* a-InGaO (In:Ga = 1:5), Ga atom (neighbours O at 1.78, 1.83, 1.87 and 1.88 Å; nearest metal Ga at 2.98 Å; 7.32 Å from the defect) at an O vacancy holding one H (charge 0; as H on metal; the missing O was bonded to 3 Ga; nearest metals Ga at 1.9 Å, Ga at 1.9 Å, Ga at 2.5 Å, Ga at 3.3 Å and Ga at 3.5 Å): HSE06 on r2SCAN geometries (remark: a learned potential made the glass; this form is never the stable one in HSE06) s-projected atomic spin population (PAW sphere) 0.003 electrons, p component of the local spin magnetization in the PAW sphere 0.004 electrons, d spin density integrated over the atom's PAW sphere 0.001 electrons
* a-Ta2O5 with OH coverage of 4.7 nm⁻², surface O atom (bonded to H and Ta, and to Ti of the adsorbate; donating an H bond to O; 1.2 Å below the adsorbate-free surface's top heavy atom) beside the adsorbed product of the step O-H* + TiCl4 → O-TiCl3* + HCl, coverage 0.79 per nm²: r2SCAN on r2SCAN+rVV10 geometries (remark: one small patch, and a learned potential made the glass; the surface is metastable, as it has a lower form; the product may have lower forms) ground-state q_Bader(O) -1.29 e, q_Bader(O) with the core hole (hole charge included) -0.83 e
* near-interface O vacancy in a-SiO2/β-Ga2O3(-201), 5.7 Å into the amorphous SiO2 from interface 1, at a site bonded to 2 Si: HSE06 (remark: one site in one model; not converged with the cell's size; this method missed its lab check) (+2/0) charge transition level above the VBM of β-Ga2O3 1.82 eV, transition level below conduction band of β-Ga2O3 (+2/0) 2.37 eV, +2/0 CTL referenced to the VBM of amorphous SiO2 2.51 eV, trap depth below the conduction band of amorphous SiO2, +2/0 transition 4.96 eV
* decomposition of surface-bound HCHO to surface-bound HCO and H on Mo(110) with 10.7 coadsorbed F atoms per nm², 1.12 nm² cell: optB88-vdW//rev-vdW-DF2 (remark: the same calculation in rev-vdW-DF2 missed its lab check on clean surfaces' barriers; the layer has a lower arrangement that the search missed; the layer rearranges into a higher form than its reference, and a lower one may exist) difference in gas-referenced transition-state energy between the covered and clean surfaces (covered − clean) 0.41 eV
* Al(100) slab, initially bare, with I surface coverage of 6.3 atoms per square nanometre, removal of one surface atom as AlI(g), 1.27 nm² cell: rev-vdW-DF2//r2SCAN+rVV10 (remark: not checked against measurements; a rebuilt layer, which a real surface needn't reach; an upper bound) E_rem, lowest value among the sites found, any ligands sourced from the surface 2.10 eV
* m-HfO2, Zr(Hf)-S(O) pair, charge +1, spin 1/2, on the O site with 3 Hf at a mean 2.08 Å, about C1 symmetry: PBEsol on HSE06 geometries (remark: this charge is never the stable one) spin population summed over all Hf atoms 0.02 electrons, spin population summed over all O atoms 0.47 electrons, spin population summed over all S atoms 0.49 electrons, spin population summed over all Zr atoms 0.03 electrons
* diffusion of the pair of substitutional C and a vacancy on N sites along the Σ5 (310)[001] symmetric tilt grain boundary in rock-salt TiN: RPBE (remark: not checked against measurements) migration barrier Em, [001] direction 3.01 eV, migration barrier Em, [1-30] direction 3.08 eV, migration barrier along the easiest direction, referenced to bulk -1.13 eV, migration barrier in the easiest direction minus the bulk's, plus the segregation energy -1.51 eV
* ferroelectric orthorhombic (Pca2_1) Hf0.5Zr0.5O2(111) sandwiched between short-circuited Ir(111) electrodes, 6 cation planes thick, ordered alloy, fcc Ir strained to fit the film, abrupt single-domain model, polarization counted from cubic fluorite, with 1/2 O removed for each outermost cation at its top interface, at the top electrode: RPBE on r2SCAN+rVV10 geometries (remark: the same calculation in r2SCAN+rVV10 missed its lab check; includes any change in the interface's bonding) change in electron Schottky barrier height on polarization reversal (P away from minus toward the electrode) 0.00 eV